DFT results

Compound, Symmetry, Method, Im ε_inter at ħω = 0.5 eV, Im ε_inter at ħω = 0.75 eV, Im ε_inter at ħω = 1 eV, Im ε_inter at ħω = 1.25 eV, Im ε_inter at ħω = 1.5 eV, Im ε_inter at ħω = 2 eV
NbMo14Al, Cmmm, r2SCAN, 150, 89, 60, 40, 32, 30